DFT results

Within AM05, hexagonal LaAg2 in P6/mmm, hexagonal is found to have a density of states within about 0.4 eV of the Fermi energy of 0.785 states/eV per atom.
Within BLYP, infinite-layer SrCoO2 is found to have a density of states within about 0.4 eV of the Fermi energy of 0.704 states/eV per atom, a DOS spin polarization near EF of -76.63 % and a highest spin magnetic moment among all atomic sites of 1.803 Bohr magnetons.